{"formula": "amorphous SiO2 with 4.1 OH per nm²", "case": "reaction [C4H7O2]* + MoO2Cl2 → Cl* + [C4H7O2]MoO2Cl at a full inhibitor layer of butanoic acid (bound by nPrCOOH + OH* → C4H7O2* + H2O; 3.4 per nm²), less one molecule per cell,, 1.45 nm² cell, gas at 10 Pa", "xc": "transition-state theory on HSE06-D3(BJ)//r2SCAN+rVV10", "remark": "not checked against measurements; from a constrained structure, not a true saddle; one patch of a glass that a learned potential made; the slab has a lower form; with estimated vibrations", "log10 of the rate constant of the reaction from the adsorbed state in s⁻¹ (400 °C)": 1.5}
{"formula": "nitrogen-on-oxygen substitutional defect in amorphous indium-gallium-zinc oxide (In:Ga:Zn molar ratio of 2:2:1)", "case": "oxygen position formerly bound to gallium (1.83 Å), zinc (1.99 Å) and indium (2.18 Å)", "xc": "r2SCAN meta-GGA", "remark": "a learned potential made the glass; not checked against measurements, and a related check on crystals missed; a single hole may be bound too weakly; one site in one model", "effective correlation energy U [eV]": 0.40}
{"formula": "rock salt AlN with Zn on 25% of the cation sites and W on 8.33% of the cation sites", "case": "stress-free, one quasi-random Al32Zn12W4N48 cell", "xc": "r2SCAN+rVV10", "effective coordination number of N": 5.6, "mean bond length of N [Å]": 2.054}
{"formula": "wurtzite GaN with Sc on 41.7% of the cation sites", "case": "(0001) film at +1% biaxial strain, one quasi-random Ga28Sc20N48 cell, single domain", "xc": "r2SCAN+rVV10", "clamped-ion piezoelectric constant e33 [C/m²]": -0.79, "internal-strain part of the piezoelectric constant e33 [C/m²]": 3.22, "clamped-ion elastic constant C33 [GPa]": 326}